Computed values

crystal & space group & case & theory & remark & highest zone-center phonon frequency [cm⁻¹] \\
\hline
ordered Sn₀.₈Ge₀.₂Se & R3̄m & - & GAM & without LO-TO splitting & 141 \\
In3AsO4 & P63 & - & SevenNet-0 (machine-learned potential) & without LO-TO splitting & 697 \\
In₄PAsSb₂ & R3m & - & GAM & without LO-TO splitting & 272 \\
Ca₂BiSb₂ & Immm & biaxially strained by +1.2% in the (100) plane & rev-vdW-DF2 & without LO-TO splitting & 175 \\
Eu₂Rh₄AsP₃ & Amm2 & - & PBEsol & without LO-TO splitting & 366 \\
Cu2ZrCl6 & R-3 & - & HSE06+D3 & without LO-TO splitting & 327 \\
In₂Ga₂S₅Se & C2 & [100] axis strained by -4.5%, remaining dimensions unchanged & HSE06 & without LO-TO splitting & 386 \\
Mn2GaSi & P4/mmm & on the lattice of Mn2AlSi & r2SCAN & doubtful: the cells may be in different spin or electronic states, so their differences needn't come from the stated change; without LO-TO splitting & 317 \\